{"compound": "bare Mo(110)", "system": "Mo(CO)6 adsorbed on a full inhibitor layer of trimethylamine (bound by NMe3 → C3H8N* + ½ H2; 3.3 per nm²), 1.54 nm² cell", "method": "r2SCAN+rVV10", "remark": "not checked against measurements; it binds more strongly between the inhibitors", "adsorption energy for molecular (undissociated) adsorption, negative if favourable [eV]": -0.51}
{"compound": "GaInO4Zn", "space_group": "P2/m", "system": "Mg_Zn-Vac_O pair, with its cations ordered, on the O site with 3 In + 1 Zn neighbours at a mean 2.12 Å, net spin 0 μB at charge +2 and 1 μB at charge +1", "method": "HISS", "remark": "one charge is never the lowest (negative U); the pair isn't bound at some charges; such values missed their lab check", "energy released on relaxing charge state +2 from the equilibrium geometry of charge state +1 to its own [eV]": 1.17, "SHR in charge state +2, from the geometry of charge state +1": 46, "energy of the effective phonon mode at charge +2, 1D configuration coordinate for the +2/+1 transition [meV]": 21, "energy of the effective phonon mode at charge +1, 1D configuration coordinate for the +2/+1 transition [meV]": 21, "PL FWHM (0 K, hole capture, initial charge +1) [eV]": 0.46}
{"compound": "reaction CrO⁺(g) → Cr⁺(g) + O(g)", "method": "ωB97M-V//ωB97X-D3(BJ)", "remark": "not checked against measurements; unsure, as CCSD(T) disagrees", "dissociation energy D_0 [eV]": 2.96}
{"compound": "gas-phase dissociative ionization e⁻ + AuCl(PMe3) → AuCl⁺ + PMe3 + 2 e⁻", "method": "B2GP-PLYP-D3(BJ)//ωB97X-D3(BJ)", "remark": "not checked against measurements", "thermochemical threshold Eth(0 K) [eV]": 13.69}
{"compound": "monoclinic O2Zr", "space_group": "P21/c", "system": "Vac_Zr defect, net spin 1 μB at charge -1 and 0 μB at charge -2, in a metastable form at charge -1", "method": "HISS + one-dimensional multiphonon theory with HSE06 coupling", "remark": "one charge is never the lowest (negative U); the host also self-traps holes; from an extrapolated curve; near or past the s-wave limit, so it only shows fast capture; such values missed their lab check badly, and real capture can be far faster", "σp (direct multiphonon, 300 K, q = -2) [cm²]": 2.4e-15}
{"compound": "polar Pca2₁ ZrO2 containing Sc on 6.25% of cation sites together with compensating O-site vacancies on 1.56% of O sites", "system": "(001) film at +3% biaxial strain, one quasi-random Zr30Sc2O63 cell, single domain, axis 1 the long one and 3 along the polarization as counted from fluorite", "method": "r2SCAN+rVV10", "remark": "not checked against measurements", "elastic modulus C44 [GPa]": 72, "elastic modulus C55 [GPa]": 47, "elastic modulus C66 [GPa]": 78}
{"compound": "GaMg3Ni2", "space_group": "Fd-3m", "system": "r2SCAN structure", "method": "PBEsol", "⟨vF⟩ [×10⁵ m/s]": 5.29}
{"compound": "Gd-doped orthorhombic Pbcn HfO2 with 6.25% of cation sites doped and charge-compensating O vacancies on 1.56% of O sites", "system": "stress-free, one quasi-random Hf30Gd2O63 cell", "method": "HSE06 on r2SCAN+rVV10 geometries", "remark": "not checked against measurements; 4f levels left out", "calculated band gap (counting any defect levels) [eV]": 4.98}
{"compound": "gas-phase silylation Al(CH3CH(CH3)O)(CH3)2 + SiH4 → Al(SiH3)(CH3)2 + CH3CH(CH3)OH", "method": "transition-state theory with Eckart tunneling on PBE0-D3(BJ)//ωB97X-D3(BJ)", "remark": "not checked against measurements", "common logarithm of the high-pressure limiting rate coefficient in cm³ molecule⁻¹ s⁻¹ at 100 °C": -27.9, "common logarithm of the high-pressure limiting rate coefficient in cm³ molecule⁻¹ s⁻¹ at 200 °C": -24.8, "common logarithm of the high-pressure limiting rate coefficient in cm³ molecule⁻¹ s⁻¹ at 300 °C": -22.8, "common logarithm of the high-pressure limiting rate coefficient in cm³ molecule⁻¹ s⁻¹ at 400 °C": -21.3}
{"compound": "InGaZnO4 (R3m) with Y on 25% of the In sites (3.1×10²¹ cm⁻³)", "system": "crystal with Ga and Zn in separate layers, periodic array of neutral dopants, at the undoped r2SCAN lattice, no spin-orbit coupling", "method": "TASK on r2SCAN geometries", "remark": "not checked against measurements", "relative conduction band velocity at EF assuming one electron per dopant (doped over undoped, with the dopant-array band-folding correction)": 1.01, "spectral weight of the unfolded conduction band at the level corresponding to one electron per dopant [%]": 92, "yttrium admixture in the conduction band at the level reached if each dopant gave one electron [%]": 1.5, "projected weight of the undoped conduction band on the atom to be replaced, at the level one electron per dopant would reach [%]": 5.8}
{"compound": "gas-phase formation of Nb(CH3O)4(SiH3) and CH3OH from Nb(CH3O)5 and SiH4 by silylation", "method": "transition-state theory with Eckart tunneling on PBE0-D3(BJ)//ωB97X-D3(BJ)", "remark": "not checked against measurements", "common logarithm of the high-pressure limiting rate coefficient in cm³ molecule⁻¹ s⁻¹ at 100 °C": -29.4, "common logarithm of the high-pressure limiting rate coefficient in cm³ molecule⁻¹ s⁻¹ at 200 °C": -26.1, "common logarithm of the high-pressure limiting rate coefficient in cm³ molecule⁻¹ s⁻¹ at 300 °C": -23.8, "common logarithm of the high-pressure limiting rate coefficient in cm³ molecule⁻¹ s⁻¹ at 400 °C": -22.2}
{"compound": "amorphous 1:3:2 indium-gallium-zinc oxide", "system": "O atom (bonded to 2 Ga and 1 Zn; 3.41 Å from the defect) at interstitial H (charge -1; as a hydroxyl; nearest metals Zn at 2.2 Å, Ga at 2.5 Å, Ga at 2.7 Å, In at 2.8 Å and Ga at 3.0 Å)", "method": "HSE06 on r2SCAN geometries", "remark": "such values missed their lab check; a learned potential made the glass; it may ionize in a larger cell; metals trap two of the electrons, and in HSE06 such forms are almost never as stable as charge +1; includes a lasting rearrangement of the glass", "C_Q (e²qQ/h) of ¹⁷O [MHz]": 5.34}
{"compound": "V–Nb pair (neutral atoms, isolated)", "system": "lowest electronic state found, spin-unrestricted", "method": "scalar-relativistic CCSD(T)", "remark": "unlike r2SCAN's", "difference between the numbers of majority- and minority-spin electrons at 1.5 Å": 0.00}
{"compound": "a (001) superlattice of rutile TiO2 and ZrO2", "system": "1 and 1 cation planes in turn, stress-free, space group Cmc21, the ideal rutile cell's axes a ≤ b", "method": "LDA", "remark": "not checked against measurements; the cell is polar, so this may be a frozen ferroelectric's response; undoped rutile TiO2 comes out much too soft", "point-charge polarization with formal ionic charges [μC/cm²]": 21.0}
{"compound": "a free-standing (110) film of 3 cation layers cut from α-PbO2-type (Pbcn) GeO2", "system": "indexed on a 4.3 × 5.3 × 4.8 Å cell, bare", "method": "r2SCAN+rVV10", "remark": "not checked against measurements", "ECN of cation layer 1 from each surface, averaged over the two sides": 5.4, "ECN of cation layer 2 from each surface, averaged over the two sides": 6.0}
{"compound": "amorphous In-Zn oxide (In:Zn = 1:2)", "system": "O vacancy holding one H (charge 0; as H on metal; the missing O was bonded to 1 In and 3 Zn; nearest metals Zn at 2.0 Å, Zn at 2.2 Å, Zn at 2.3 Å, In at 2.4 Å and Zn at 2.7 Å)", "method": "r2SCAN", "remark": "not checked against measurements; a learned potential made the glass; it may ionize in a larger cell; this form is never the stable one in HSE06", "overall ESR hyperfine broadening from In, Ga and H nuclei (standard deviation σ) [mT]": 6.8, "root-mean-square width of the entire electron spin resonance spectrum arising from indium, gallium and hydrogen hyperfine interactions (neglecting the nucleus that broadens it most) [mT]": 5.9, "spin participation ratio (as a fraction of a cell of about 160 atoms)": 0.053}